Calculated properties

When CuSnO2 [P4mm] (at the lattice parameters of CdSnO2) is calculated with PBE+D3(BJ), the mean distance to the nearest neighbour is 2.073 Å and the mean distance from the Cu site to its 4 nearest neighbours is 2.005 Å.
When TiGe3O8 [Pmmm] (at the lattice parameters of SnGe3O8) is calculated with GGA-PBE, the mean distance to the nearest neighbour is 1.948 Å and the mean distance from the Ti site to its 6 nearest neighbours is 1.985 Å.
When InCuSn [I4/mmm] (on the lattice of AgCuSn) is calculated with GGA-PBE, the mean distance to the nearest neighbour is 2.752 Å and the mean distance from the In site to its 9 nearest neighbours is 2.864 Å.
When Hg2CdTe3 [C2] (+2.4% biaxial strain in (001), no Poisson relaxation) is calculated with GGA-PBE, the mean distance to the nearest neighbour is 2.748 Å, the shortest distance from Hg to its first shell of neighbours is 2.723 Å and the longest distance from Hg to its first shell of neighbours is 2.728 Å.
We ran rev-vdW-DF2 on ZnCu3S4 [P4mm] (at the lattice parameters of CdCu3S4) and found that its mean distance to the nearest neighbour is 2.315 Å and its mean distance from the Zn site to its 8 nearest neighbours is 2.927 Å.
We ran GGA-PBEsol on Ba2HfTe4 [I4/mmm] (+2.4% biaxial strain in (001), no Poisson relaxation) and found that its mean distance to the nearest neighbour is 2.991 Å, its shortest distance from Te to its first shell of neighbours is 2.811 Å and its longest distance from Te to its first shell of neighbours is 2.872 Å.
When GaScNAs [P3m1] (at the lattice parameters of GaAlNAs) is calculated with GGA-PBEsol, the mean distance to the nearest neighbour is 2.055 Å and the mean distance from the Sc site to its 3 nearest neighbours is 2.057 Å.
We ran LDA on CsKMoF6 [F-43m] (+2.4% [111] uniaxial strain, lateral dimensions fixed) and found that its mean distance to the nearest neighbour is 2.179 Å, its shortest distance from F to its first shell of neighbours is 1.944 Å and its longest distance from F to its first shell of neighbours is 1.945 Å.
We ran GGA-PBEsol on Mg2H2GeO5 [Imm2] (+1.5% shear strain between [010] and [001]) and found that its mean distance to the nearest neighbour is 1.523 Å, its shortest distance from Ge to its first shell of neighbours is 1.742 Å and its longest distance from Ge to its first shell of neighbours is 1.788 Å.
When a free-standing 2D crystal of TiMoTe4 is calculated with GGA-PBEsol, the mean distance to the nearest neighbour is 2.723 Å, the height between the outermost atoms is 3.718 Å, the lattice constant a is 3.372 Å, the lattice constant b is 6.282 Å and the mean distance from the Ti site to its 6 nearest neighbours is 2.748 Å.
We ran GGA-PBEsol on TaVC2 [P3m1] (at the lattice parameters of TaSiC2) and found that its mean distance to the nearest neighbour is 1.971 Å and its mean distance from the V site to its 4 nearest neighbours is 1.949 Å.
When cinnabar HgTe (+1% biaxial strain in (0001), no Poisson relaxation) is calculated with GGA-PBE, the mean distance to the nearest neighbour is 2.730 Å, the shortest distance from Hg to its first shell of neighbours is 2.730 Å and the longest distance from Hg to its first shell of neighbours is 2.730 Å.
When ordered W0.25Mo0.75O3 [Pm] (+2.25% shear deformation between [100] and [001]) is calculated with rev-vdW-DF2, the mean distance to the nearest neighbour is 1.778 Å, the shortest distance from Mo to its first shell of neighbours is 1.680 Å and the longest distance from Mo to its first shell of neighbours is 2.133 Å.
When WO3 [Pbcm] is calculated with GGA-PBEsol (remark: doubtful), the mean distance to the nearest neighbour is 1.801 Å and the shortest distance from W to another atom is 1.764 Å.
When Cd2GaTaP4 [Pmm2] (at the lattice parameters of Cd2GaTaAs4) is calculated with GGA-PBEsol, the mean distance to the nearest neighbour is 2.456 Å and the mean distance from the P site to its 4 nearest neighbours is 2.555 Å.
We ran GGA-PBE on GaAl5N6 [P31m] (+2% biaxial strain in (11-20), no Poisson relaxation) and found that its mean distance to the nearest neighbour is 1.926 Å, its shortest distance from N to its first shell of neighbours is 1.912 Å and its longest distance from N to its first shell of neighbours is 2.015 Å.